Within DFT (PBEsol), Mg2IrAl3 (space group P63/mmc) is found to have an elastic constant C33 of 220.6 GPa, an elastic constant C44 of 59.14 GPa, a Poisson's ratio (Hill average) of 0.282, a longitudinal speed of sound in a polycrystal of 5.721 km/s, a transverse speed of sound in a polycrystal of 3.153 km/s and an elastic Debye temperature of 410.3 K. GeINaO6 (space group #149) was studied in DFT (PBEsol), where its elastic constant C33 equals 49.96 GPa, its elastic constant C44 equals 17.16 GPa, its Poisson's ratio (Hill average) equals 0.267, its longitudinal speed of sound in a polycrystal equals 4.912 km/s, its transverse speed of sound in a polycrystal equals 2.768 km/s and its elastic Debye temperature equals 392.9 K. Ga3IrLa (space group #107) was studied in HSE06 hybrid DFT, where its elastic constant C33 equals 144.1 GPa, its elastic constant C44 equals 30.74 GPa, its Poisson's ratio (Hill average) equals 0.353, its longitudinal speed of sound in a polycrystal equals 3.824 km/s, its transverse speed of sound in a polycrystal equals 1.821 km/s and its elastic Debye temperature equals 224.4 K. NbW4 (space group #87) was studied in DFT (PBEsol), where its elastic constant C33 equals 505.3 GPa, its elastic constant C44 equals 124.9 GPa, its Poisson's ratio (Hill average) equals 0.298, its longitudinal speed of sound in a polycrystal equals 5.256 km/s, its transverse speed of sound in a polycrystal equals 2.819 km/s and its elastic Debye temperature equals 372.0 K. InS2Sc (space group #166) was studied in DFT-LDA, where its elastic constant C33 equals 122.3 GPa, its elastic constant C44 equals 33.63 GPa, its Poisson's ratio (Hill average) equals 0.258, its longitudinal speed of sound in a polycrystal equals 4.928 km/s, its transverse speed of sound in a polycrystal equals 2.814 km/s and its elastic Debye temperature equals 337.0 K. Ta2Rh2In (space group I4/mmm) was studied in DFT (PBEsol), where its elastic constant C33 equals 181.3 GPa, its elastic constant C44 equals 72.94 GPa, its Drude plasma energy (mean over directions) equals 3.589 eV, its Drude plasma energy (in the basal plane) equals 3.639 eV, its Drude plasma energy (along c) equals 3.488 eV and its resistivity times mean free path, ρλ (mean over directions) equals 13.46 10⁻¹⁶ Ω m². GePdPt (space group #186) was studied in DFT (PBEsol), where its elastic constant C33 equals 166.0 GPa, its elastic constant C44 equals 71.26 GPa, its Drude plasma energy (mean over directions) equals 6.215 eV, its Drude plasma energy (in the basal plane) equals 6.355 eV, its Drude plasma energy (along c) equals 5.924 eV and its resistivity times mean free path, ρλ (mean over directions) equals 10.94 10⁻¹⁶ Ω m². Within HSE06 hybrid DFT, BCoPtY2 (space group #123) is found to have an elastic constant C33 of 299.1 GPa, an elastic constant C44 of 12.71 GPa, a Poisson's ratio (Hill average) of 0.344, a longitudinal speed of sound in a polycrystal of 4.505 km/s, a transverse speed of sound in a polycrystal of 2.195 km/s and an elastic Debye temperature of 278.3 K.